First-principles data

At the r2SCAN+rVV10 level, the (211) face of half-Heusler LiMgP shows a surface energy per unit area of 1.2 J m⁻².
According to DFT (r2SCAN), the (110) face of BaSrPtBi (space group F4̄3m, No. 216) has a surface energy per unit area of 0.2 J m⁻².
At the r2SCAN+rVV10 level, the (010) face of barium titanate (space group Cmcm, No. 63) shows a surface energy per unit area of 0.5 J m⁻².
According to r2SCAN+rVV10, the (110) face of Pt₃In₈ (space group Pm3̄m, No. 221) has a surface energy per unit area of 1.0 J m⁻².
According to r2SCAN+rVV10, the (101̄0) face of thorium ditelluride (space group P6₃/m, No. 176) has a surface energy per unit area of 0.4 J m⁻².
At the r2SCAN+rVV10 level, the (100) face of KNa(N₃)₂ (space group C2/m, No. 12) shows a surface energy per unit area of 0.2 J m⁻².
According to DFT (PBE), the (0001) face of CsBa₂Sn₆ (space group P3̄m1, No. 164) (another cut of the same face) has a surface energy per unit area of 0.3 J m⁻².
According to r2SCAN+rVV10, the (111) face of Ce₃B₂C₃ (space group Cmmm, No. 65) has a surface energy per unit area of 1.2 J m⁻².
At the DFT (r2SCAN) level, the (100) surface of MgO (space group Fm-3m) shows a surface energy per unit area of 1.1 J m⁻². In experiments on it, the surface energy is 1.2 J/m² (periclase, single crystal, (100) face, 298 K, cleavage).
According to DFT (r2SCAN), the (0001) face of Ti₃As₄Se₂S₄ (space group P3̄m1, No. 164) (another cut of the same face) has a surface energy per unit area of 0.0 J m⁻².
According to DFT (r2SCAN), the (0001) face of CoTiS₂ (space group P3̄m1, No. 164) has a surface energy per unit area of 0.0 J m⁻².
According to DFT (r2SCAN), the (111) face of PtBeSi (space group Pnma, No. 62) (remark: perhaps lowered by a distortion) has a surface energy per unit area of 1.0 J m⁻².
According to DFT (PBE), the (101̄0) face of La₂Ac (space group P6/mmm, No. 191) has a surface energy per unit area of 0.8 J m⁻².
At the r2SCAN+rVV10 level, the (101̄7) face of Ba₂CuO₂Cl (space group R3̄m, No. 166) shows a surface energy per unit area of 0.6 J m⁻².
According to r2SCAN+rVV10, the (111) face of antifluorite potassium hexachlorostannate has a surface energy per unit area of 0.1 J m⁻².
According to DFT (r2SCAN), the (310) face of MgMoO₃ (space group C2/m, No. 12) has a surface energy per unit area of 0.3 J m⁻².
According to DFT (PBE), the (11-20) surface of LaIrSn (space group P-62m) has a surface energy per unit area of 1.0 J m⁻².
At the r2SCAN+rVV10 level, the (0001) surface of YAuSn (space group P63mc) shows a surface energy per unit area of 1.5 J m⁻².
At the DFT (PBE) level, the (110) face of cubic antiperovskite Ba₃SbN shows a surface energy per unit area of 0.3 J m⁻².
According to r2SCAN+D4, the (001) face of Zn₂SiSb₂I₂ (space group P4̄m2, No. 115) has a surface energy per unit area of 0.1 J m⁻².
At the r2SCAN+rVV10 level, the (011̄1) face of HfCu₂As₂ (space group P3̄m1, No. 164) shows a surface energy per unit area of 0.7 J m⁻².
According to DFT (PBE), the (0001) face of CaAl₂Si₂ (space group P3̄m1, No. 164) has a surface energy per unit area of 0.8 J m⁻².
At the DFT (r2SCAN) level, the (101̄1) face of SrBeSi (space group P6₃/mmc, No. 194) shows a surface energy per unit area of 1.1 J m⁻².
At the r2SCAN+rVV10 level, the (010) face of InGaS₃ (space group Cmc2₁, No. 36) shows a surface energy per unit area of 0.1 J m⁻².